DFT results

TS of the protolysis Sn(CH3)4(g) + CH3C(O)OH(g) → Sn(CH3C(O)O)(CH3)3(g) + CH4(g), reaction path with spin multiplicity 1 by ωB97X-D3(BJ) → breaking Sn–C bond length 2.39 Å, MBO of the breaking Sn–C bond 0.57, breaking H–O bond length 1.32 Å, MBO of the breaking H–O bond 0.38, Sn-O distance (forming bond) 2.43 Å, MBO(Sn···O) for the bond being formed 0.34